Simulation summary

Crystal; Symmetry; System; Functional; Remark; Result
corundum (aluminum oxide); -; Vac_O-Ga_Al complex, charge -1, spin 1/2, about C1 symmetry, nucleus: O with 4 Al at 1.83 to 2.00 Å, 2.9 Å from the atom with the most spin; HSE06; -; "isotropic ¹⁷O hyperfine coupling a -38.1 MHz; axial ¹⁷O hyperfine coupling b (A∥ = a + 2b) -4.02 MHz; quadrupole coupling eQVzz/h of ¹⁷O 2.26 MHz; field-gradient asymmetry η 0.55; net spin on the atom (in its Voronoi cell) 0.031 electrons; net s spin on the atom (in its PAW sphere) 0.004 electrons"
monoclinic ZrO2; P21/c; Ta on Zr's site next to interstitial H, charge +1, spin 1/2, about C1 symmetry, nucleus: O with 1 Ta at 2.09 Å and 3 Zr at 2.17 to 2.28 Å, 2.09 Å from the atom with the most spin; r2SCAN on HSE06 geometries; "this charge is never the stable one; in a test radical the isotropic part was over 25% off the all-electron value"; "isotropic ¹⁷O hyperfine coupling a -5.31 MHz; axial ¹⁷O hyperfine coupling b (A∥ = a + 2b) -7.18 MHz"
zircon-type hafnium orthosilicate; -; H_i-Al_Si complex, charge -1, spin 1/2, about C1 symmetry, nucleus: O with 1 Al at 1.75 Å, 1 H at 1.90 Å and 2 Hf at 2.04 to 2.20 Å, 1.9 Å from the atom with the most spin; DD-PBE0 on HSE06 geometries; this charge is never the stable one; "isotropic ¹⁷O hyperfine coupling a -62.8 MHz; axial ¹⁷O hyperfine coupling b (A∥ = a + 2b) -20.4 MHz; quadrupole coupling eQVzz/h of ¹⁷O 0.82 MHz; net spin on the atom (in its Voronoi cell) 0.117 electrons"
wurtzite ZnO; P6₃mc; technetium dopant on a zinc site, charge +3, spin 1, about C3v symmetry, nucleus: O with 4 Zn at 1.93 to 1.99 Å, 3.98 Å from the atom with the most spin, mean of 6 alike; DD-PBE0 on HSE06 geometries; -; "isotropic ¹⁷O hyperfine coupling a -1.28 MHz; axial ¹⁷O hyperfine coupling b (A∥ = a + 2b) -0.39 MHz; quadrupole coupling eQVzz/h of ¹⁷O -0.34 MHz; net spin on the atom (in its Voronoi cell) 0.003 electrons"
m-hafnia; -; W_Hf-Ca_Hf complex, charge +1, spin 1/2, about C1 symmetry, nucleus: O with 3 Hf at 2.04 to 2.19 Å, 2.8 Å from the atom with the most spin; r2SCAN on HSE06 geometries; "this charge is never the stable one; in a test radical the isotropic part was over 25% off the all-electron value"; "isotropic ¹⁷O hyperfine coupling a -10.3 MHz; axial ¹⁷O hyperfine coupling b (A∥ = a + 2b) -9.23 MHz"
A-lanthana; -; Fe_La, charge 0, spin 5/2, about C3v symmetry, nucleus: O with 1 Fe at 1.90 Å and 3 La at 2.51 to 2.59 Å, 1.9 Å from the atom with the most spin, mean of 3 alike; DD-PBE0 on HSE06 geometries; -; "isotropic ¹⁷O hyperfine coupling a -9.38 MHz; axial ¹⁷O hyperfine coupling b (A∥ = a + 2b) -1.21 MHz; quadrupole coupling eQVzz/h of ¹⁷O -1.70 MHz; net spin on the atom (in its Voronoi cell) 0.193 electrons"
ordered Hf0.5Zr0.5O2; Pc, #7; Ga_Hf-F_O complex, polar orthorhombic phase, Hf and Zr in alternate (001) planes, charge -1, spin 1/2, on the O site with 2 Hf and 1 Zr at a mean 2.11 Å, about C1 symmetry, nucleus: O with 2 Zr at 2.07 to 2.14 Å and 1 Hf at 2.10 Å, 2.77 Å from the atom with the most spin; r2SCAN on HSE06 geometries; "this charge is never the stable one; in a test radical the isotropic part was over 25% off the all-electron value"; "isotropic ¹⁷O hyperfine coupling a -43.6 MHz; axial ¹⁷O hyperfine coupling b (A∥ = a + 2b) -3.88 MHz"
bixbyite yttria; -; Si_Y-N_O complex, charge +3, spin 1/2, on the Y site with 6 O at a mean 2.28 Å, about C1 symmetry, nucleus: O with 3 Y at 2.17 to 2.19 Å, 2.99 Å from the atom with the most spin; HSE06; -; "isotropic ¹⁷O hyperfine coupling a -6.44 MHz; axial ¹⁷O hyperfine coupling b (A∥ = a + 2b) -4.11 MHz; quadrupole coupling eQVzz/h of ¹⁷O 0.98 MHz; field-gradient asymmetry η 0.22; net spin on the atom (in its Voronoi cell) 0.024 electrons; net s spin on the atom (in its PAW sphere) 0.001 electrons"
alpha-quartz silicon dioxide; P3_221, #154; Ir_Si, charge -2, spin 1/2, about C1 symmetry, nucleus: O with 2 Si at 1.59 to 1.64 Å, 4.35 Å from the atom with the most spin; PBEsol on HSE06 geometries; -; "isotropic ¹⁷O hyperfine coupling a -3.46 MHz; axial ¹⁷O hyperfine coupling b (A∥ = a + 2b) -0.69 MHz; quadrupole coupling eQVzz/h of ¹⁷O -4.81 MHz; net spin on the atom (in its Voronoi cell) 0.004 electrons"
cubic indium(III) oxide; -; Tc_In, charge +1, spin 3/2, on the In site with 6 O at a mean 2.18 Å, about S6 symmetry, nucleus: O with 4 In at 2.12 to 2.23 Å, 4.08 Å from the atom with the most spin, mean of 6 alike; PBEsol on HSE06 geometries; -; "isotropic ¹⁷O hyperfine coupling a -3.84 MHz; axial ¹⁷O hyperfine coupling b (A∥ = a + 2b) -0.41 MHz; quadrupole coupling eQVzz/h of ¹⁷O -1.29 MHz; net spin on the atom (in its Voronoi cell) 0.017 electrons"
β-gallium(III) oxide; C2/m, #12; In_Ga-Be_Ga complex, charge +1, spin 1, on the Ga site with 4 O at a mean 1.84 Å and the Ga site with 6 O at a mean 2.00 Å, about C1 symmetry, nucleus: O with 1 Be at 1.73 Å and 2 Ga at 1.93 to 2.11 Å, 2.59 Å from the atom with the most spin; DD-PBE0 on HSE06 geometries; -; "isotropic ¹⁷O hyperfine coupling a -34.7 MHz; axial ¹⁷O hyperfine coupling b (A∥ = a + 2b) -57.6 MHz; quadrupole coupling eQVzz/h of ¹⁷O -10.0 MHz; net spin on the atom (in its Voronoi cell) 0.740 electrons"
rutile SnO2; P42/mnm; F on O's site next to In on Sn's site, charge +1, spin 1/2, about Cs symmetry, nucleus: O with 2 Sn at 2.17 to 2.18 Å and 1 In at 2.29 Å, with the most spin; r2SCAN on HSE06 geometries; in a test radical the isotropic part was over 25% off the all-electron value; "isotropic ¹⁷O hyperfine coupling a -78.2 MHz; axial ¹⁷O hyperfine coupling b (A∥ = a + 2b) -99.4 MHz"